First-principles data

According to DFT-r2SCAN, trigonal Ga5AlN5As (space group P3) has a lattice constant a of 5.725 Å and a lattice constant c of 5.362 Å.
According to DFT-r2SCAN, N replacing O (6-fold site) in orthorhombic Fr3MnO4 (space group Imm2) (1 in 16) has a lattice constant a of 6.446 Å, a lattice constant b of 8.990 Å, a lattice constant c of 6.883 Å, a mean distance from the doped site to its nearest neighbour of 1.593 Å and a change in volume per atom of 0.119 %.
At the DFT-r2SCAN level, Zn replacing Cu (next to 6 Cu and 6 Ni) in hexagonal CoNiCu2 (space group P-6m2) (25% Zn) shows a lattice constant a of 2.503 Å, a lattice constant c of 16.61 Å, a mean distance from the doped site to its 12 nearest neighbours of 2.504 Å and a change in volume per atom of 1.730 %.
According to DFT-HSE06, hexagonal ScSH (space group P-6m2) has a lattice constant a of 3.490 Å, a lattice constant c of 3.508 Å, a density of 3.501 g/cm³, a mean distance to the nearest neighbour of 2.234 Å and a shortest distance between two atoms of 2.015 Å.
According to DFT-r2SCAN, Ni replacing Mo in tetragonal La2MoO6 (space group I41/acd) (1 in 4) has a lattice constant a of 5.822 Å, a lattice constant c of 31.60 Å, a mean distance from the doped site to its 4 nearest neighbours of 1.689 Å and a change in volume per atom of -0.852 %.
At the DFT-r2SCAN level, Si replacing Hg in beta-mercury sulfide (1 in 27) shows a lattice constant a of 5.933 Å, a mean distance from the doped site to its 4 nearest neighbours of 2.174 Å and a change in volume per atom of 0.168 %.
At the DFT-r2SCAN level, F replacing O (site 1 of 3) in orthorhombic SrCaAl4O8 (space group Imm2) (1 in 24) shows a lattice constant a of 8.049 Å, a lattice constant b of 8.977 Å, a lattice constant c of 5.019 Å, a mean distance from the doped site to its 2 nearest neighbours of 1.845 Å and a change in volume per atom of 1.971 %.
At the DFT-PBEsol level, a 2D form of plutonium trichloride shows a lattice constant a of 3.847 Å, a lattice constant b of 8.443 Å and a height between the outermost atoms of 4.074 Å.